cubic In2O3, fluorine–nitrogen complex (F_{O}–N_{O}), charge 0, C1 symmetry by RPBE at r²SCAN's lattice → mean distance from N to 4 In neighbours (for the defect's N) 2.135 Å, mean distance from F to 3 In neighbours (for the defect's F) 2.269 Å